Computed values

HgPF6Br (P1) | r2SCAN+D3(BJ) | formation energy: -2.3 eV/atom
InGa2Al4N7 (indium gallium aluminum nitride) (R3m) | DD-PBE0 | computed widest gap near the Fermi level: 2.857 eV | computed gap between filled and empty levels: 2.857 eV